r²SCAN+rVV10 gives one aluminum atom adsorbed on a graphene sheet a distance to the nearest C atom (at its lowest site) of 2.53 Å, a height above the clean surface's outermost atom (at its lowest site) of 2.08 Å, a Bader charge (at its lowest site) of 0.84 e and a magnitude of its Hirshfeld spin moment (at its lowest site) of 0.00 μB.